With HSE06, we obtain for Na4SiO4 (C2/c) a computed smallest direct band-gap energy E_g,dir of 5.01 eV.
With r²SCANh, we obtain for CaHgHf2O6 (Pmn21) a computed smallest direct band-gap energy E_g,dir of 3.12 eV, a computed fundamental gap including spin–orbit effects of 3.10 eV, a theoretical density of 9.02 g/cc and an E_compound − E_competing phases of 46 meV atom⁻¹.